First-principles data

DFT (PBEsol) run on monoclinic Ga₂GeSiO₇ [No. 8], constrained to the In₂GeSiO₇ lattice finished: calculated band gap = 1.65 eV
DFT-LDA run on 3C-SiC finished: bulk modulus = 230 GPa; vs lab value: bulk modulus 220 GPa (β)
r2SCAN meta-GGA run on rhombohedral Cs₂KVF₆ [No. 166] finished: largest spin moment on one atom = 1.850 μB
DFT (PBEsol) run on tetragonal SrZnTaO₄ [No. 107] finished: density = 6.826 g/cm³, mean distance to the nearest neighbour = 1.997 Å, lattice constant a = 3.885 Å, lattice constant c = 12.83 Å, mean distance from the Ta site to its 6 nearest neighbours = 1.999 Å
DFT (PBEsol) run on trigonal AlCu₂InO₄ [No. 164], -2.4% (0001) biaxial strain, out-of-plane dimension fixed finished: mean distance to the nearest neighbour = 1.883 Å, shortest distance from Cu to its first shell of neighbours = 1.831 Å, longest distance from Cu to its first shell of neighbours = 1.841 Å
DFT (PBEsol) run on rutile MgF₂ finished: bulk modulus = 100 GPa; vs lab value: bulk modulus 99.1 GPa
WC run on orthorhombic MnFePd₃Ni₃ [No. 47], external pressure of 4.5 GPa finished: density of states within about 0.2 eV of the Fermi level = 0.658 states/eV per atom, spin polarisation near the Fermi level = -40.00 %, largest spin moment on one atom = 3.778 μB
SevenNet-0 (machine-learned potential) run on tetragonal MgAlCH [No. 123], uniaxial strain ε = -1.5% along [110] (remark: doubtful: it relaxed to a cell whose proportions differ from the given one's by over 8%) finished: energy relative to the unstrained cell = 2.088 meV/atom, uniaxial stress, positive in tension = -4.748 GPa
GW (G₀W₀@PBE) run on rhombohedral ordered Mg₀.₅Zn₀.₅Te [No. 160] finished: calculated smallest direct gap = 2.418 eV
PW91 run on B2 NiAl [No. 221] finished: density of states within about 0.2 eV of the Fermi level = 0.423 states/eV per atom, mean Fermi velocity = 6.946 10⁵ m/s
DFT (PBEsol) run on MoSSe, nanosheet finished: mean in-plane Young's modulus of the sheet = 123.7 N/m
DFT (PBEsol) run on CrW2CN2 [Imm2] (remark: not the ground state) finished: density of states within about 0.2 eV of the Fermi level = 0.477 states/eV per atom, spin polarisation near the Fermi level = 31.34 %, largest spin moment on one atom = 2.341 μB
PBE+U run on orthorhombic Na₂NiBiF₇ [No. 46] finished: volume = 14.9 Å³/atom
PET-OMat-S+D3(BJ) (machine-learned potential) run on In4Se3S [P-6m2] finished: volume = 28.5 Å³/atom
DFT (PBEsol) run on Li2MgC2O6 [R-3] finished: elastic constant C44 = 5.12 GPa
DFT (PBEsol) run on orthorhombic Mg₃Cu₅ [No. 21] finished: longest distance from Mg to its first shell of neighbours = 2.810 Å
HSE06@PBE run on Ga2CS [R3m], -2% uniaxial strain along [0001] finished: calculated band gap = 1.80 eV
HSE06@PBE run on tetragonal Ge₂Si [No. 119], biaxial ε_∥ = +1%, (001) plane finished: calculated smallest direct gap = 0.864 eV
PBE+D3(BJ) run on trigonal TaWSSe₃ [No. 156] finished: density of states within about 0.2 eV of the Fermi level = 0.439 states/eV per atom
DFT (PBE) run on tetragonal LiAg₃Cl₂Br₂ [No. 99] finished: calculated smallest direct gap = 2.405 eV
WC run on cubic YAs [No. 225], constrained to the LaAs lattice finished: density of states within about 0.2 eV of the Fermi level = 0.100 states/eV per atom
DFT (PBEsol) run on ScAlO3 [R3c] (remark: without LO-TO splitting) finished: top optical phonon = 700 cm-1
DFT-LDA run on Mn3NiN [Pm-3m] finished: lattice constant a = 3.627 Å, density = 8.268 g/cm³, mean distance to the nearest neighbour = 1.964 Å
PBE+D3 run on tetragonal LaTeF [No. 129] finished: mean electron mass = 0.39 m_e
TPSS run on tetragonal Sr₂ZrRuO₆ [No. 87], biaxial ε_∥ = +4.5%, (001) plane finished: net moment = 0.20 μB/atom
DFT-LDA run on orthorhombic PtNiSi₂ [No. 31], biaxial ε_∥ = -0.8%, (001) plane finished: volume = 13.2 Å³/atom
rigid-ion Morse (force field) run on α-Al2O3 [R-3c] finished: shear modulus (Hill average) = 134.8 GPa, Young's modulus (Hill average) = 347.6 GPa, elastic constant C11 = 488.4 GPa, elastic constant C12 = 197.2 GPa, elastic constant C13 = 150.2 GPa, elastic constant C33 = 501.9 GPa; vs lab value: shear modulus 162 GPa (corundum), Young's modulus 390 GPa (99.5% Al2O3 ceramic), C11 496.9 GPa (α), C12 162.6 GPa (sapphire, single crystal), C13 114 GPa (sapphire, single crystal), C33 498 GPa (trigonal (-3m), single crystal)
DFT (PBEsol) run on SrY2CoO5 [Immm], no spin (remark: doubtful) finished: density of states within about 0.4 eV of the Fermi level = 0.445 states/eV per atom
DFT (PBE) run on trigonal NbMo₇N₈ [No. 156], uniaxial strain ε = -2% along [0001] finished: volume = 10.2 Å³/atom
PBE+rVV10L run on 1T-HfSe2 [P-3m1], +2% biaxial strain in the (0001) plane finished: lowest optical phonon at the zone centre (negative if imaginary) = 91.06 cm⁻¹
MACE-MPA-0 (machine-learned potential) run on monoclinic Sc₃YAl₂N₆ [No. 8] finished: volume = 13.4 Å³/atom
r2SCAN meta-GGA run on KLiTa2S6 [Cmmm] finished: density = 4.698 g/cm³, mean distance to the nearest neighbour = 2.528 Å, lattice constant a = 9.274 Å, lattice constant b = 9.384 Å, lattice constant c = 4.876 Å, mean distance from the K site to its 4 nearest neighbours = 2.995 Å